Simulation summary

Zr2Ti4GeAs2 [Amm2], 4.5 GPa by HSE06 -> density of states within about 0.2 eV of the Fermi level 0.230 states/eV per atom
Y4Ir7Pb6 [Im-3m], [001] axis strained by +1%, remaining dimensions unchanged by r2SCAN -> mean distance to the nearest neighbour 2.862 Å, shortest distance from Ir to its first shell of neighbours 2.773 Å, longest distance from Ir to its first shell of neighbours 3.155 Å
TaCo2In [P4/mmm] by PET-OMat-S (machine-learned potential) -> bulk modulus 145 GPa
Ti4InSn [P-6m2] by PBEsol -> reflectance at 589 nm 56.66 %, refractive index at 589 nm 3.099, extinction coefficient at 589 nm 3.435, refractive index at 193 nm 1.713, extinction coefficient at 193 nm 2.336
ordered Sn0.125Ge0.875 [P-4m2] by GFN1-xTB (tight binding) -> shear modulus (Hill average) 30.06 GPa, Young's modulus (Hill average) 78.70 GPa, elastic constant C11 110.4 GPa, elastic constant C12 41.61 GPa, elastic constant C13 53.64 GPa, elastic constant C33 99.89 GPa
Mg3Pb4S7 [R-3m], at 1.5 GPa by r2SCAN -> lattice constant a 3.924 Å, lattice constant c 69.66 Å, density 6.038 g/cm³, mean distance to the nearest neighbour 2.786 Å, shortest distance from S to its first shell of neighbours 2.647 Å, longest distance from S to its first shell of neighbours 2.947 Å
GeTiO3 [I4/m] by HSE06 -> calculated band gap 2.77 eV
Co4Pd [I4/mmm] by rev-vdW-DF2 (remark: doubtful: it includes the strain energy of another functional's geometry) -> formation energy 0.06 eV/atom
ordered Sr2Ir2GaSi0.5Ge0.5 [I4mm] by PET-OMat-S (machine-learned potential) -> bulk modulus 41 GPa
Hf2Zr3Se4Te6 [Cm] by r²SCAN+D3(BJ) -> formation energy -1.23 eV/atom
NbMoAs4 [P2/m] by r2SCAN -> lattice constant a 7.785 Å, lattice constant b 3.376 Å, lattice constant c 8.667 Å, density 7.685 g/cm³, mean distance to the nearest neighbour 2.581 Å, β of the conventional cell 112.0 °
BaBiCuS3 [Cmcm] by PBEsol -> volume 23.2 Å³/atom